Crystal  Symmetry  System  experiment  Theory  Remark  Result
rhombohedral HgIn4P4S  R3m  -  -  r2SCAN  -  theoretical density 5.26 g/cm3; energy relative to competing phases 20 meV/atom; cohesive energy per atom 3.02 eV atom⁻¹
trigonal MgInAlS4  P3m1  -  -  r2SCAN+rVV10  -  net spin moment 0.00 μ_B/atom
monoclinic SiTeS  C2/m  -  -  r2SCANh  -  calculated minimum vertical gap between the valence and conduction bands 2.63 eV; calculated Eg (with SOC) 2.25 eV; theoretical density 3.14 g/cm3; energy relative to competing phases 27 meV/atom
ScMoO2  C2/c  -  -  r2SCAN+U  -  thermal-conductivity-weighted median phonon mean free path Λ50 at room temperature (Boltzmann transport, r2SCAN with Hubbard U) 87.7 nm; four-phonon contribution to the total scattering rate of heat-carrying phonons at room temperature (BTE, r2SCAN+U) 8.4 %
tetragonal In2BiSb  I-42d  -  -  r2SCAN+rVV10  -  spectrally averaged (400–700 nm) volume-normalised absorption of a small nanosphere in water 10.8 μm² per μm³
rhombohedral Ba3Lu4O9  R3  -  -  a fit to the RPA's screening (on r2SCAN's bands)  -  screening parameter 1.40 Å⁻¹
monoclinic Bi4CdSe7  P21/m  -  -  r2SCAN+rVV10  -  cell volume per atom 28.0 Å3/atom
tetragonal TbAgSb2  P4/nmm  -  -  r2SCAN  -  E_form -0.72 eV atom⁻¹
Ga3O3(AsO4)  R3m  (11-20) surface  -  r2SCAN+rVV10  -  surface energy 1.88 J/m2
Sr3InRhO6  R-3c  -  -  r2SCAN+rVV10  -  cell volume per atom 13.7 Å3/atom
monoclinic Sr3Mg2Sb4  C2/m  -  -  r2SCAN+rVV10  only rough, in a semimetal  Ep,mid/Ep,max of the three principal plasma energies 0.79
Pb3GeS4  Pmn21  -  -  HSE06  -  calculated band-gap energy 1.26 eV
orthorhombic ScSeBr  Pmmn  -  -  r2SCAN+rVV10  -  E_form -1.96 eV atom⁻¹
monoclinic NbTe4Br  C2/c  -  -  r2SCAN's bands fitted to HSE06's (with spin-orbit coupling)  -  energy gap Eg of the band structure used, at the HSE06+SOC level 0.61 eV
Ruddlesden-Popper Ba2ZrO4  I4/mmm  -  -  r2SCAN+rVV10  -  maximum acousto-optic figure of merit M2 for longitudinal waves 1.90 10⁻¹⁵ s³/kg; largest Brillouin scattering figure of merit n⁷p²/ρv 48.9 10⁻⁹ m² s/kg; pressure coefficient of the mean refractive index 1.96 10⁻³ per GPa; max. stress optical coefficient (SOC) 4.90 per TPa
hexagonal YFeCo3B  P6/mmm  -  saturation moment per atom = 0.717 μB  r2SCAN  -  net spin moment 0.00 μ_B/atom